Simulation summary

r2SCAN+rVV10 run on Ba2Cd3In in Cm finished: bulk modulus B = 32 GPa
r2SCAN meta-GGA run on Ta4NbGe3 in I4/mcm finished: bulk modulus B = 206 GPa